DFT results

formula & system & method & remark & isotropic ¹⁷O hyperfine coupling [MHz] & principal ¹⁷O hyperfine value (smallest in size) [MHz] & principal ¹⁷O hyperfine value (middle in size) [MHz] & principal ¹⁷O hyperfine value (largest in size) [MHz] \\
\hline
InGaZnO4 in the amorphous phase & O atom (neighbours Ga at 1.98 Å (which has 5 O), Zn at 2.01 Å (4 O), In at 2.11 Å (5 O), In at 2.53 Å (6 O); 2.36 Å from the defect) at interstitial H (charge 0; as H on metal; nearest metals Zn at 1.7 Å, Ga at 2.4 Å, In at 2.7 Å, Zn at 2.8 Å and Ga at 2.9 Å) & LAK on r2SCAN geometries & a learned potential made the glass; the structure isn't a minimum in HSE06; this form is never the stable one in HSE06 & -73.0 & -46.0 & -46.0 & -126 \\